crystal & space group & system & functional & remark & result \\
\hline
Mo & No. 229 & freestanding 1.1-nm-thick (100)-oriented thin film, slab of 7 atomic layers, ordered N adlayer (10.1 atoms/nm²) on the top surface & r2SCAN & magnetic here, unlike the bulk, perhaps spuriously; another spin state competes & max. site magnetic moment 0.49 μB; lowest site magnetic moment (largest moment taken as positive) -0.06 μB; net magnetic moment per 8-atom cell (sum of atomic moments) 0.55 μB \\
intermetallic TiAl & No. 123 & free-standing [001] nanowire (d = 0.63 nm), indices of the four-atom cell, 8 atoms per repeat, as Al4Ti4 & r2SCAN & magnetic here, unlike the bulk, perhaps spuriously & max. site magnetic moment 1.22 μB; lowest site magnetic moment (largest moment taken as positive) -0.04 μB; net magnetic moment per 8-atom cell (sum of atomic moments) 3.70 μB \\
Ru & No. 194 & freestanding 0.7-nm-thick (10$\bar{1}$0)-oriented thin film, 6 atomic layers, Ru termination top and bottom, bulk-truncated d$_{12}$ = 0.78 Å & RPBE on rescaled r²SCAN geometries & functionals differ widely on its moments & max. site magnetic moment 0.10 μB; lowest site magnetic moment (largest moment taken as positive) 0.01 μB; net magnetic moment per 6-atom cell (sum of atomic moments) 0.26 μB \\
Ir & No. 225 & freestanding 0.22-nm-thick (111)-oriented thin film, 1 monolayer & RPBE on rescaled r²SCAN geometries & the relaxation wasn't fully converged & max. site magnetic moment 1.21 μB; net magnetic moment per 1-atom cell (sum of atomic moments) 1.21 μB \\
RuAl & Pm-3m & free-standing 0.63 nm thick (110) film, 3 atomic layers, with 7.9 H atoms/nm² adsorbed in an ordered layer on the top face & r2SCAN & magnetic here, unlike the bulk, perhaps spuriously; functionals differ widely on its moments & max. site magnetic moment 0.36 μB; lowest site magnetic moment (largest moment taken as positive) -0.01 μB; net magnetic moment per 7-atom cell (sum of atomic moments) 0.48 μB \\
ZrN & Fm-3m & free-standing 0.43 nm diameter [110] nanowire, 4 atoms per repeat, as Zr2N2 & RPBE on rescaled r²SCAN geometries & - & max. site magnetic moment 0.32 μB; lowest site magnetic moment (largest moment taken as positive) -0.02 μB; net magnetic moment per 4-atom cell (sum of atomic moments) 0.60 μB \\
Mo$_{2}$N (molybdenum nitride) & No. 141 & free-standing [100] nanowire (d = 0.57 nm), 9 atoms per unit cell, composition Mo$_{6}$N$_{3}$ & PBEsol on rescaled r²SCAN geometries & partly reconstructed from the ideal cut & max. site magnetic moment 0.20 μB; lowest site magnetic moment (largest moment taken as positive) -0.04 μB; net magnetic moment per 9-atom cell (sum of atomic moments) 0.58 μB \\
RuSi (ruthenium silicide) & No. 221 & freestanding 0.21-nm-thick (110)-oriented thin film, 1 monolayer & r2SCAN & magnetic here, unlike the bulk, perhaps spuriously & max. site magnetic moment 1.24 μB; lowest site magnetic moment (largest moment taken as positive) -0.05 μB; net magnetic moment per 2-atom cell (sum of atomic moments) 1.19 μB \\
RhSi (rhodium silicide) & No. 198 & free-standing [110] nanowire (d = 0.86 nm), 30 atoms per unit cell, composition Rh$_{15}$Si$_{15}$ & PBEsol on rescaled r²SCAN geometries & functionals differ widely on its moments & max. site magnetic moment 0.00 μB \\
Nb & No. 229 & free-standing [100] nanowire (d = 1.32 nm), 25 atoms per period & PBEsol on rescaled r²SCAN geometries & functionals differ widely on its moments & max. site magnetic moment 0.00 μB \\
Rh & No. 225 & freestanding 0.4-nm-thick (110)-oriented thin film, 3-atomic-layer-thick film & RPBE on rescaled r²SCAN geometries & functionals differ widely on its moments & max. site magnetic moment 0.18 μB; lowest site magnetic moment (largest moment taken as positive) 0.13 μB; net magnetic moment per 3-atom cell (sum of atomic moments) 0.44 μB \\
MoP (molybdenum phosphide) & No. 187 & free-standing [0001] nanowire (d = 0.76 nm), 10 atoms per unit cell, composition Mo$_{5}$P$_{5}$ & RPBE on rescaled r²SCAN geometries & functionals differ widely on its moments & max. site magnetic moment 0.14 μB; lowest site magnetic moment (largest moment taken as positive) 0.00 μB; net magnetic moment per 10-atom cell (sum of atomic moments) 0.24 μB \\
NbAs (niobium arsenide) & No. 109 & freestanding 2.36-nm-thick (001)-oriented thin film, asymmetric slab of 16 atomic layers, Nb-terminated top surface & r2SCAN & magnetic here, unlike the bulk, perhaps spuriously & max. site magnetic moment 1.23 μB; lowest site magnetic moment (largest moment taken as positive) -0.05 μB; net magnetic moment per 16-atom cell (sum of atomic moments) 1.24 μB \\
intermetallic CoAl & No. 221 & free-standing [111] nanowire (d = 0.84 nm), 24 atoms per unit cell, composition Al$_{12}$Co$_{12}$ & PBEsol & - & max. site magnetic moment 0.69 μB; lowest site magnetic moment (largest moment taken as positive) -0.02 μB; net magnetic moment per 24-atom cell (sum of atomic moments) 5.98 μB \\
Si & No. 227 & (111) cleavage through a layer of interstitial H, H coverage 1.95 atoms nm⁻² or 1 per 4 primitive 1×1 cells, no net cell charge, cleavage through a 2.36 Å interlayer gap & r2SCAN & may be of another magnetic state & maximum atomic moment m$_{max}$ at a rigid cleavage opening of 2.2 Å 0.24 μB; maximum atomic moment m$_{max}$ in the large-separation limit of rigid cleavage 0.26 μB \\
RhAl & Pm-3m & free-standing 0.74 nm thick (100) film, 5 atomic layers, both faces Al-terminated & RPBE on rescaled r²SCAN geometries & functionals differ widely on its moments & max. site magnetic moment 0.07 μB; lowest site magnetic moment (largest moment taken as positive) -0.07 μB; net magnetic moment per 5-atom cell (sum of atomic moments) 0.00 μB \\